Computed values

Compound, Space group, Theory, Lowest optical phonon at the zone centre (negative if imaginary) [cm⁻¹]
tetragonal NaAgPo, No. 129, SOGGA, 12.28